Simulation summary

Within r²SCAN+rVV10, (η⁵-C5H5)Co(CO)2 on bare Cu(100) (molecular adsorbate, areal density 0.99 nm⁻²) (remark: partly dissociated, with a bond stretched by over 18%) is found to have a shortest Co(adsorbate)-Cu(surface) bond length of 2.37 Å, a shortest C(adsorbate)-Cu(surface) bond length of 2.16 Å, a largest Δd(Co-C) on adsorption of 2.275 Å, a largest Δd(C-H) on adsorption of 0.086 Å and a largest-magnitude change in C-C bond length on adsorption (signed) of 0.055 Å.